amorphous ZrO2/amorphous Al2O3 heterostructure, Zr atom (bonded to 6 O at 2.02 to 2.32 Å; 2.4 Å from the defect's centre; 5.0 Å into the amorphous ZrO2 from the interface) at an O vacancy (charge +1; spin moment 1 μB; 3.1 Å into the amorphous ZrO2 from the interface) in a stack | HSE06 ΔSCF (remark: atoms' shifts narrowly missed their lab check; one small model of the interface; the mean of any spin-split line; includes a wider rearrangement of the stack; includes a move of the unpaired electrons, which photoemission may not show) | core-level Zr 3d binding-energy shift (relative to the same atom without the defect) -0.34 eV
orthorhombic Hf0.5Zr0.5O2(100) on amorphous SiO2, Zr atom (bonded to 7 O at 2.03 to 2.26 Å; 6.3 Å into the orthorhombic Hf0.5Zr0.5O2 from the interface) in a stack | PBEsol ΔSCF on HSE06 geometries (remark: atoms' shifts narrowly missed their lab check; one small model of the interface; the alloy is an ordered stand-in) | core-level Zr 3d binding-energy shift (relative to the mean line inside the orthorhombic Hf0.5Zr0.5O2) 0.06 eV | initial-state part of the Zr 3d shift (relative to the mean line inside the orthorhombic Hf0.5Zr0.5O2) 0.07 eV | final-state (screening) part of the Zr 3d shift (relative to the mean line inside the orthorhombic Hf0.5Zr0.5O2) -0.01 eV
m-ZrO2, Ru_Zr, charge -2, atom: Zr with 7 O at 1.97 to 2.29 Å, 3.9 Å from the defect | PBEsol ΔSCF on r²SCAN geometries (remark: such values missed their lab check, which had only other elements) | core-level Zr 3d binding-energy shift (relative to the perfect crystal) -0.93 eV
HfZrO4 [Pc], Al on Zr's site next to a vacancy of O, polar orthorhombic phase, Hf and Zr in alternate (001) planes, charge -1, on the O site with 2 Hf at 2.12 to 2.24 Å and 2 Zr at 2.15 to 2.26 Å, atom: Zr with 6 O at 2.06 to 2.27 Å, 2.1 Å from the defect | r²SCAN ΔSCF (remark: such values missed their lab check, which had only other elements) | core-level Zr 3d binding-energy shift (relative to the perfect crystal) -1.56 eV | initial-state part of the Zr 3d shift (relative to the perfect crystal) -0.98 eV | final-state (screening) part of the Zr 3d shift (relative to the perfect crystal) -0.58 eV
TiN(001)/amorphous ZrO2/TiN(001) with an excess of 5.2 O atoms nm⁻², Zr atom (bonded to 7 O at 2.05 to 2.29 Å; 3.6 Å into the amorphous ZrO2 from the electrode's outer plane) in a stack | PBEsol ΔSCF on r²SCAN geometries (remark: atoms' shifts narrowly missed their lab check; one small model of the interface; the shift's zero is unsure by a few tenths of an eV) | core-level Zr 3d binding-energy shift (relative to the mean line 3 to 5.5 Å from the metal in the amorphous ZrO2) -0.22 eV | initial-state part of the Zr 3d shift (relative to the mean line 3 to 5.5 Å from the metal in the amorphous ZrO2) -0.29 eV | final-state (screening) part of the Zr 3d shift (relative to the mean line 3 to 5.5 Å from the metal in the amorphous ZrO2) 0.07 eV
monoclinic ZrO2(001)/amorphous SiO2 stack, Zr atom (bonded to 7 O at 2.06 to 2.25 Å; 6.3 Å into the monoclinic ZrO2 from the interface) in a stack | r²SCAN ΔSCF on HSE06 geometries (remark: atoms' shifts narrowly missed their lab check; one small model of the interface) | core-level Zr 3d binding-energy shift (relative to the mean line inside the monoclinic ZrO2) -0.06 eV